First-principles data

KLiNb2O6 (R3) was studied in MS2 (remark: doubtful: the cell and its end members may not have kept one structure), where its formation energy referenced to the R3c phases of LiNbO₃ and KNbO₃ equals 54.98 meV/atom.